Calculated properties

r2SCAN+rVV10 gives NaSrP (P-62m, #189) an atomic volume of 25 Å³/atom.
r2SCAN+rVV10 gives Sr5MnS6 (C2/m, #12) an average vibrational frequency of the strontium atoms of 126 cm⁻¹, an average vibrational frequency of the manganese atoms of 80 cm⁻¹ and an average vibrational frequency of the sulfur atoms of 202 cm⁻¹.
HSE06+SOC predicts that negative charge carriers (e⁻) in Bi2OF4 (C2/c, #15) has a peak thermoelectric power factor per relaxation time at room temperature of 8.8 ×10¹⁰ W/(m K² s), a peak thermoelectric power factor per relaxation time at 600 K of 15 ×10¹⁰ W/(m K² s) and a peak thermoelectric power factor per relaxation time at 900 K of 18 ×10¹⁰ W/(m K² s).
r²SCAN gives BeSiP2 (I-42d, #122) an ordinary refractive index of 2.940 and a refractive index for polarisation parallel to the c-axis of 2.958.
r2SCAN+U predicts that MnGeTeO6 (P312, #149) (at 600 K) has a median vg of heat-carrying phonons along the direction of lowest κ of 1.9 km s⁻¹ and a median phonon lifetime (heat-carrying modes, minimum-κ direction) of 5.3 ps.
HSE06+SOC gives HgCd4S5 (R3m, #160) an intrinsic S at 900 K of -634 uV/K.
r²SCAN predicts that AuOF (R-3, #148) has a √⟨u_c²⟩ of Au at 298 K of 0.108 Å, a u_rms of Au perpendicular to c at 298 K of 0.106 Å, a √⟨u_c²⟩ of O at 298 K of 0.117 Å, a u_rms of O perpendicular to c at 298 K of 0.114 Å, a √⟨u_c²⟩ of F at 298 K of 0.139 Å and a u_rms of F perpendicular to c at 298 K of 0.190 Å.
r²SCAN predicts that Tm2O2(CN2) (P-3m1, #164) (at 300 K) has an a-axis lattice thermal conductivity of 10 W/(m·K), a b-direction phonon thermal conductivity kph of 10 W/(m·K) and a lattice thermal conductivity κl in the c direction of 6.0 W/(m·K).